First-principles data

Within r2SCAN+rVV10, the reaction O-H* + O-Co(C5H5)* → (O)2Co* + CpH (later ligand exchange; following O-H* + CoCp2 → O-Co(C5H5)* + CpH; the grafted Co is bonded to one O and one OH of the surface) on a-SiO₂ with 4.1 OH/nm² (1.45 nm² simulation cell) (remark: one patch of a glass that a learned potential made) is found to have a H-C distance at the transition state (a bond that the reaction forms) of 1.32 Å, a O-H distance at the transition state (a bond that the reaction breaks) of 1.36 Å, a Co-C distance at the transition state (a bond that the reaction breaks, shortest of 5) of 2.19 Å, a Co-C distance at the transition state (a bond that the reaction breaks, longest of 5) of 2.50 Å and a lower bound on the transition state's imaginary frequency of 1132 cm-1.